{"formula": "HfZr3Au4Al4", "sg": "Imm2, No. 44", "xc": "r²SCAN", "remark": "doubtful: the cells may differ in a second way, such as a distortion that only some of them made, so their differences needn't come from the stated change", "⟨d_NN⟩ [Å]": 2.665}
{"formula": "Si3GeC6", "sg": "Cm", "case": "+1.5% biaxial strain in the (100) plane, other dimensions held", "xc": "rev-vdW-DF2", "calculated smallest direct gap [eV]": 1.362}
{"formula": "Hf2ZrTi3N6", "sg": "C2/m, No. 12", "case": "at 3 GPa", "xc": "PET-OMat-S (machine-learned potential)", "volume per atom [Å³/atom]": 10.7}
{"formula": "FeC2N2S2", "sg": "C2/m, No. 12", "case": "uniaxial strain ε = +0.75% along [100]", "xc": "rVV10", "remark": "not the ground state; without LO-TO splitting", "maximum zone-center phonon frequency (no LO-TO splitting) [cm-1]": 2047}